Within HSE06, an O atom (bonded to 1 Si at 1.69 Å, 1 Ga at 1.87 Å and 1 In at 2.33 Å; 3.0 Å from the defect's centre; 0.1 Å into the amorphous InGaZnO4 from the interface) at an O vacancy with added S (charge 0; 1.5 Å into the amorphous InGaZnO4 from the interface) in a stack of amorphous SiO2 on amorphous InGaZnO4 (remark: one small model of the interface) is found to have a ground-state intrinsic atomic orbital (IAO) charge on the oxygen atom of -0.87 e. An O atom (bonded to 1 H at 0.96 Å and 2 In at 2.17 to 2.27 Å; bonded to the added H; 2.7 Å into the amorphous In2O3 from the interface) at an In vacancy with added 3 H (charge +6; 3.0 Å into the amorphous In2O3 from the interface) in a stack of amorphous In2O3 capped with amorphous HfO2 was studied in HSE06 (remark: one small model of the interface; includes a wider rearrangement of the stack; an unsure alignment), where its ground-state intrinsic atomic orbital (IAO) charge on the oxygen atom equals -0.79 e. Within HSE06, an O atom (bonded to 2 Al at 1.76 to 1.86 Å and 1 Ga at 1.83 Å; 3.3 Å from the defect's centre; 0.1 Å into the amorphous Al2O3 from the interface) at an O vacancy with added NH (charge 0; 0.6 Å into the amorphous Al2O3 from the interface) in a stack of amorphous InGa3Zn2O8 capped with amorphous Al2O3 (remark: one small model of the interface; includes a wider rearrangement of the stack) is found to have a ground-state intrinsic atomic orbital (IAO) charge on the oxygen atom of -0.88 e. An O atom (bonded to 2 Si at 1.62 to 1.63 Å and 1 Zr at 2.73 Å; 3.8 Å from the defect's centre; 0.7 Å into the amorphous SiO2 from the interface) at interstitial H (charge -1; 0.4 Å into the amorphous SiO2 from the interface) in a stack of amorphous SiO2 capped with amorphous ZrO2 was studied in HSE06 (remark: one small model of the interface; includes a wider rearrangement of the stack), where its ground-state intrinsic atomic orbital (IAO) charge on the oxygen atom equals -0.92 e. Within HSE06, an O atom (bonded to 1 Si at 1.61 Å and 1 Hf at 2.02 Å with an angle of 149°; 3.3 Å from the defect's centre; 0.2 Å into the amorphous SiO2 from the interface) at interstitial O (charge 0; 0.3 Å into the amorphous HfO2 from the interface) in a stack of amorphous SiO2 capped with amorphous HfO2 (remark: one small model of the interface; a lower structure may be missing) is found to have a ground-state intrinsic atomic orbital (IAO) charge on the oxygen atom of -0.88 e. An O atom (bonded to 2 In at 2.15 to 2.17 Å and 2 Hf at 2.22 to 2.33 Å; 4.5 Å from the defect's centre; 0.8 Å into the amorphous In3GaZn2O8 from the interface) at an O vacancy (charge +2; 0.1 Å into the amorphous HfO2 from the interface) in a stack of amorphous In3GaZn2O8 capped with amorphous HfO2 was studied in HSE06 (remark: one small model of the interface; includes a wider rearrangement of the stack; atoms move off their sites), where its ground-state intrinsic atomic orbital (IAO) charge on the oxygen atom equals -0.84 e. Within HSE06, an O atom (bonded to 3 Hf at 2.06 to 2.56 Å and 1 Zn at 2.13 Å; 2.2 Å from the defect's centre; 1.6 Å into the amorphous HfO2 from the interface) at an O vacancy (charge +2; 3.3 Å into the amorphous HfO2 from the interface) in a stack of amorphous HfO2 on amorphous InGaZnO4 (remark: one small model of the interface) is found to have a ground-state intrinsic atomic orbital (IAO) charge on the oxygen atom of -0.88 e. An O atom (bonded to 2 Si at 1.62 to 1.65 Å with an angle of 118°; 4.5 Å from the defect's centre; 0.5 Å into the amorphous SiO2 from the interface) at an O vacancy (charge 0; 1.7 Å into the amorphous SiO2 from the interface) in a stack of SiO2 on 4H-SiC(11-20) was studied in HSE06 (remark: one small model of the interface), where its ground-state intrinsic atomic orbital (IAO) charge on the oxygen atom equals -0.90 e.